Computed values

compound, symmetry, system, theory, remark, result
BaIr2(001) surface, "P4332, #212", film thickness 8.4 Å, r2SCAN, -, WF 3.30 eV
YCo2Zn(11-20) surface, "R3m, #160", film thickness 8.0 Å, HSE06, -, magnetic moment per atom 0.76 Bohr magnetons per atom
MgNbPd6, "P4/mmm, #123", "Ti incorporated on the Nb sublattice, sublattice concentration 1/4", SG4, -, density of electronic states g(E) within roughly 0.4 eV on either side of the Fermi level 0.624 states/eV per atom
La8GeSe7, "I4/mmm, #139", -, HSE06, -, density of electronic states g(E) within roughly 0.4 eV on either side of the Fermi level 0.430 states/eV per atom
MgCoF5, "C2/c, #15", "neutral vacant F site (site 3 of 3), 28 atoms per supercell, pure elements as reference", HSE06, not the ground state; doubtful: it includes the strain energy of another functional's geometry, formation energy 2.65 eV
K2MgCoH6(11-20) surface, "P-3m1, #164", film thickness 5.7 Å, LDA, doubtful: it includes the strain energy of another functional's geometry, surface energy γ 0.34 J/m²
At, -, "substitutional Se in a sheet, sublattice concentration 1/32", r2SCAN, -, valence band maximum below the vacuum level 5.98 eV
ordered W0.5Mo0.5O2, "C2/m, #12", -, r2SCAN, -, density of electronic states g(E) within roughly 0.4 eV on either side of the Fermi level 0.202 states/eV per atom
La6CO5, C2/m, "neutral O interstitial, 36-atom cell", r2SCAN+rVV10, -, density of electronic states g(E) within roughly 0.4 eV on either side of the Fermi level 0.317 states/eV per atom
MgZnTe2, Pnma, "neutral Zn vacancy, 32-atom cell", r2SCAN, -, average outward displacement of the defect's nearest neighbors -0.011 angstrom; maximum host-atom displacement Δr_max 0.276 angstrom
Ac3O4I, "P4/mmm, #123", "neutral interstitial O, 32-atom simulation cell", HLE16, -, computed E_LUMO − E_HOMO 1.528 eV
Y2Fe3Al, P63/mmc, "neutral Y-on-Fe antisite, 36-atom cell, from the pure elements", HSE06, doubtful: it includes the strain energy of another functional's geometry, formation energy 2.47 eV
IrB(11-20) surface, "P-6m2, #187", film thickness 10.6 Å, r2SCAN, -, surface energy γ 2.33 J/m²
BaCuSi, "P213, #198", "Y incorporated on the Ba sublattice, sublattice concentration 1/8", r2SCAN, -, substitution energy E_sub -0.09 eV
SrSiBi2O8, P-3, -, r2SCAN, doubtful, reciprocal of the direction-averaged inverse hole effective mass 2.547 m0
In3Al2NP4, Cm, -, r2SCAN-L, doubtful, reciprocal of the direction-averaged inverse hole effective mass 0.252 m0